zinc blende AlN with Zn on 4.17% of the cation sites and Ti on 4.17% of the cation sites, stress-free, one quasi-random Al44Zn2Ti2N48 cell
functional: r²SCAN+rVV10
effective coordination number of Al: 4.0
mean bond length around Al: 1.891 angstrom
effective coordination number of Ti: 4.0
mean bond length around Ti: 1.915 angstrom
effective coordination number of Zn: 3.9
mean bond length around Zn: 2.014 angstrom

amorphous InGaZnO4, Ga atom (bonded to 4 O; 3.05 Å from the defect) at an O vacancy (charge 0; the missing O was bonded to 1 In, 1 Ga and 1 Zn; nearest metals Zn at 1.7 Å, Ga at 1.7 Å, In at 2.5 Å, Ga at 2.6 Å and In at 2.9 Å)
functional: DFT (r2SCAN)
remark: not checked against measurements; a learned potential made the glass; includes a lasting rearrangement of the glass; with the core hole its sign may differ
ΔE$_{B}$(Ga 1s, initial state) with respect to the pristine-film Ga average: 0.33 eV
defect-induced initial-state shift in the Ga 1s binding energy of the same atom: 0.24 eV

clean Si(100)-p(2×2) surface with asymmetric dimers, S atom (bonded to H and C, and to Si of the surface) of intact adsorbed EtSH, 0.85 nm⁻² coverage
functional: HSE06 ΔSCF on r²SCAN+rVV10 geometries
remark: not checked against measurements; at best metastable, as a reacted form is lower
shift in sulfur 2p3/2 binding energy from that of sulfur bonded to hydrogen and carbon in ethanethiol vapour: 0.13 eV

loss of one Cl atom from adsorbed SiBrCl to the surface, forming SiBr* and Cl*, on Si-terminated TiSi$_{2}$ (C54) (111)
functional: optB88-vdW//rev-vdW-DF2
remark: the same calculation in rev-vdW-DF2 missed its lab check; the saddle has no imaginary mode on a rigid slab; the surface itself rearranges
energy barrier for the surface reaction from the adsorbed initial state: 0.54 eV